{"formula": "c-BN", "case": "substitutional C impurity at the B site, charge 0, spin 1/2, about C3v symmetry, nucleus: B with 4 N at 1.49 to 1.58 Å, 2.82 Å from the atom with the most spin, mean of 3 alike", "xc": "DFT-HSE06", "remark": "this charge is never the stable one", "CQ(¹¹B) [MHz]": -0.83, "EFG asymmetry parameter η": 0.35, "Voronoi atomic spin population ρ [electrons]": 0.003, "integrated s spin density inside the atomic PAW sphere [electrons]": -0.001, "p contribution to the site's PAW-sphere spin magnetisation [electrons]": -0.002}
{"formula": "4H-SiC", "sg": "No. 186", "case": "B in an interstitial position, 4H polytype, charge 0, spin 1/2, about Cs symmetry, nucleus: B with 1 C at 1.39 Å and 2 Si at 1.87 to 1.90 Å, part of the defect, 1.39 Å from the atom with the most spin", "xc": "r2SCAN on HSE06 geometries", "remark": "this charge is never the stable one", "CQ(¹¹B) [MHz]": 5.46, "Voronoi atomic spin population ρ [electrons]": 0.064}